With PBEsol, we obtain for HgCaC4N4S4 in I-4, no. 82 a ΔEf of -0.07 eV/atom.

Calculations on CaRhGe3 in I4mm, no. 107 with rSCAN (remark: doubtful: it includes the strain energy of another functional's geometry) yield a ΔEf of -0.55 eV/atom.

Calculations on TiHfAu in P-3m1, no. 164 with PBEsol yield a ΔEf of -0.23 eV/atom.

With revTPSS, we obtain for Y2ScInN4 in Pmm2, no. 25 a ΔEf of -1.33 eV/atom.

With r2SCAN+SOC, we obtain for Ti3WN2 in Imma, no. 74 a ΔEf of -1.14 eV/atom.

With r2SCAN+D3(BJ), we obtain for In2GaAl3P6 in P31m (remark: doubtful: it includes the strain energy of another functional's geometry) a ΔEf of -0.55 eV/atom.

Calculations on NiCu3 in Pmmm, no. 47 with HSE06 (remark: doubtful: it includes the strain energy of another functional's geometry) yield a ΔEf of 0.07 eV/atom.

With PBEsol, we obtain for LaOsSi3 in I4mm, no. 107 a ΔEf of -0.70 eV/atom.

With r2SCAN+D3(BJ), we obtain for AlGa3O4F4 in P3m1 a ΔEf of -2.65 eV/atom.

With r2SCAN, we obtain for Ca6SnPbNF in F-43m a ΔEf of -1.43 eV/atom.

With rev-vdW-DF2, we obtain for WPt in Pmma, no. 51 (remark: doubtful: it includes the strain energy of another functional's geometry) a ΔEf of -0.25 eV/atom.

Calculations on Au3Ag2 in C2/m, no. 12 with SevenNet-l3i5 (machine-learned potential) yield a ΔEf of -0.04 eV/atom.

With PBEsol, we obtain for TaMoB2 in Amm2, no. 38 a ΔEf of -0.72 eV/atom.

With AM05, we obtain for Ga2Al2PAs3 in Pmm2, no. 25 (remark: doubtful: it includes the strain energy of another functional's geometry) a ΔEf of -0.38 eV/atom.

Calculations on A15 Ti3Hg with PBEsol yield a ΔEf of -0.21 eV/atom.

Calculations on CaHg4S3Te2 in R3m with PET-MAD-S 1.6 (machine-learned potential) yield a ΔEf of -0.44 eV/atom.

With LDA, we obtain for Cd2Zn2S3Se in Cmm2, no. 35 a ΔEf of -0.73 eV/atom.

With r2SCAN+D3(BJ)-ATM, we obtain for Ga5P2As3 in C2 (remark: doubtful: it includes the strain energy of another functional's geometry) a ΔEf of -0.47 eV/atom.

Calculations on InAl4AsPSb3 in Cm with PET-OMat-S (machine-learned potential) yield a ΔEf of -0.25 eV/atom.

With WC, we obtain for NaBiSe2 in R3m a ΔEf of -0.70 eV/atom.

With PBEsol, we obtain for KIF2 in P63/mmc, no. 194 a ΔEf of -1.94 eV/atom.

With rVV10, we obtain for Ca3Sb2S4Te2 in R-3m, no. 166 a ΔEf of -1.36 eV/atom.

Calculations on BaPdTe2 in I-4m2 with PBEsol yield a ΔEf of -0.99 eV/atom.

Calculations on InGa2Al2P5 in Imm2 with LDA (remark: doubtful: it includes the strain energy of another functional's geometry) yield a ΔEf of -0.45 eV/atom.